formula, system, functional, dipole moment (0.4 Å apart) [D], dipole moment (0.45 Å apart) [D], dipole moment (0.5 Å apart) [D], dipole moment (0.6 Å apart) [D], dipole moment (0.7 Å apart) [D], dipole moment (0.8 Å apart) [D]
neutral C atom interacting with a neutral Sr atom in vacuum, "lowest state found, positive when the dipole vector (− to +) points toward Sr", scalar-relativistic r²SCAN, 0.04, -0.03, -0.03, 0.21, 0.96, 1.96